DFT results

Calculations on the (011) surface of TaVO5 (Pnma) with DFT (r2SCAN) yield a surface energy of 0.69 J/m².
Calculations on the (111) facet of Al3 Fe2 Si1 (Fd-3m) with DFT (r2SCAN) yield a surface energy of 1.64 J/m².
With r²SCAN+U, we obtain for the (2-1-12) surface of LaMnSbO6 (P312) a surface energy of 1.19 J/m².
With DFT (r2SCAN), we obtain for the (011) surface of Ca32Ti7MoN32 (P1) (remark: may be polar) a surface energy of 0.97 J/m².
Calculations on the (100) surface of Ba4GeP4 (P-43n) with r²SCAN+rVV10 (remark: may be polar) yield a surface energy of 0.59 J/m².
Calculations on the (101) facet of chalcopyrite LiInSe2 with DFT (r2SCAN) yield a surface energy of 0.48 J/m².
With DFT (r2SCAN), we obtain for the (101) surface of Mo2BC (Cmcm) a surface energy of 1.88 J/m².
Calculations on the (112) surface of FeCoAl2 (P4/mmm) with DFT (r2SCAN) yield a surface energy of 2.29 J/m².
With DFT (r2SCAN), we obtain for the (010) facet of Co1 Mo3 Nb8 O32 (P1) (remark: may be polar) a surface energy of 0.67 J/m².
With DFT (r2SCAN), we obtain for the (213) surface of Mn3Co4Al (I4/mmm) a surface energy of 2.49 J/m².
Calculations on the (310) surface of Nb3Be2B4 (C2/m) with DFT (r2SCAN) yield a surface energy of 2.88 J/m².
Calculations on the (112) facet of Be12 W1 (I4/mmm) with DFT (r2SCAN) yield a surface energy of 2.58 J/m².
With DFT (r2SCAN), we obtain for the (11-20) facet of C1 Ga1 Ti6 (R-3) a surface energy of 2.06 J/m².
Calculations on the (021) facet of Al1 Br48 Sb15 (Cm) with r²SCAN+rVV10 yield a surface energy of 0.17 J/m².
Calculations on the (10-11) facet of Co9 Hf2 Tb1 (R-3m) with DFT (r2SCAN) yield a surface energy of 2.28 J/m².
With RPBE, we obtain for the (100) facet of Sb1 Tl1 (C2/m) a surface energy of 0.00 J/m².